First-principles data

When an isolated slab of 6 cation layers cleaved from bulk brookite TiO2 parallel to (100) (3 adsorbed H2O per face per 28 Å² surface unit cell, indices based on a 9.2 × 5.4 × 5.1 Å unit cell) is calculated with PBEsol on r2SCAN+rVV10 geometries (remark: not checked against measurements; these methods wrongly put other TiO2 phases below rutile), the energy relative to the bulk rutile (P42/mnm) phase and free H2O at 0 K is -238.0 meV per cation and the energy of the crystal that it was cut from relative to the bulk rutile (P42/mnm) phase is -41.9 meV per cation.